## platinum boride (Pt5B2) in C2/c, wavelength: 633, thickness: 10
PBEsol, from the optical spectrum results
intraband plasma energy ħω_p: 5.00 eV

## half-Heusler MgPtSb in F-43m
r²SCAN, from the optical spectrum results
intraband plasma energy ħω_p: 6.27 eV

## praseodymium gallium germanide (Pr4GaGe3) in Pmm2, wavelength: 633, thickness: 10
PBEsol, from the optical spectrum results
intraband plasma energy ħω_p: 2.99 eV

## lithium scandium oxide (LiSc4O5) in I4/m
r²SCAN+rVV10, from the optical spectrum results
intraband plasma energy ħω_p: 5.25 eV

## zinc manganese telluride (ZnMn2Te4) in Fd-3m
r²SCAN, from the optical spectrum results
intraband plasma energy ħω_p: 2.35 eV

## magnesium palladium silicide (MgPd2Si) in Cmcm
r²SCAN, from the optical spectrum results
intraband plasma energy ħω_p: 4.95 eV

## WMo in Cmmm
r²SCAN, from the optical spectrum results
intraband plasma energy ħω_p: 7.94 eV

## intermetallic Tb10In3Bi3 in P-62m
r²SCAN, from the optical spectrum results
intraband plasma energy ħω_p: 1.54 eV

## BaBiO3 in Pm-3m
r²SCAN, from the optical spectrum results
intraband plasma energy ħω_p: 4.06 eV

## Sc3SeS2 in Immm
r²SCAN, from the optical spectrum results
intraband plasma energy ħω_p: 5.25 eV

## intermetallic Nd3Cu4Sn4 in Immm
r²SCAN, from the optical spectrum results
intraband plasma energy ħω_p: 3.00 eV

## TiOBr in Pmmn
r²SCAN, from the optical spectrum results
intraband plasma energy ħω_p: 2.97 eV

## zirconium telluride (Zr5Te4) in I4/m
r²SCAN, from the optical spectrum results
intraband plasma energy ħω_p: 2.49 eV

## Sc2O in I41/amd
r²SCAN, from the optical spectrum results
intraband plasma energy ħω_p: 2.60 eV

## Ta5Se2 in I4/mmm
r²SCAN, from the optical spectrum results
intraband plasma energy ħω_p: 3.72 eV

## intermetallic MnFeAl in P4/nmm
r²SCAN+rVV10, from the optical spectrum results
intraband plasma energy ħω_p: 3.80 eV

## intermetallic Sc2TaCo3 in Cmmm
r²SCAN, from the optical spectrum results
intraband plasma energy ħω_p: 3.65 eV

## HgSbP in P3m1
r²SCAN, from the optical spectrum results
intraband plasma energy ħω_p: 5.22 eV

## palladium telluride (Pd13Te3) in Fd-3m
r²SCAN, from the optical spectrum results
intraband plasma energy ħω_p: 3.68 eV

## intermetallic Sr2ZnAl in Amm2
r²SCAN, from the optical spectrum results
intraband plasma energy ħω_p: 3.31 eV

## intermetallic Ca2MgPd2 in Immm
r²SCAN, from the optical spectrum results
intraband plasma energy ħω_p: 5.12 eV

## intermetallic HfAg3 in P4/mmm
r²SCAN+D4, from the optical spectrum results
intraband plasma energy ħω_p: 5.78 eV

## Fe7Ni3 in C2/m
r²SCAN, from the optical spectrum results
intraband plasma energy ħω_p: 6.34 eV

## NdGeSi in Imma
r²SCAN, from the optical spectrum results
intraband plasma energy ħω_p: 5.10 eV

## barium yttrium oxide (Ba5YO6) in C2/m
r²SCAN, from the optical spectrum results
intraband plasma energy ħω_p: 2.58 eV

## intermetallic CsRb2Au7 in Amm2
r²SCAN, from the optical spectrum results
intraband plasma energy ħω_p: 3.18 eV

## intermetallic Nb8Fe in Fmmm
r²SCAN+rVV10, from the optical spectrum results
intraband plasma energy ħω_p: 4.13 eV

## potassium niobium sulfide (KNb2S4) in Imm2, wavelength: 1240, thickness: 10
r²SCAN, from the optical spectrum results
intraband plasma energy ħω_p: 2.19 eV

## D0a Cu3Al
r²SCAN, from the optical spectrum results
intraband plasma energy ħω_p: 8.14 eV

## Er2Mo2C3 in C2/m
r²SCAN, from the optical spectrum results
intraband plasma energy ħω_p: 3.06 eV

## scandium zirconium nitride (Sc5Zr4N10) in C2/m
r²SCAN, from the optical spectrum results
intraband plasma energy ħω_p: 2.76 eV

## barium niobium oxide (Ba4Nb25O40) in P2/m, wavelength: 633, thickness: 10
PBEsol, from the optical spectrum results
intraband plasma energy ħω_p: 1.94 eV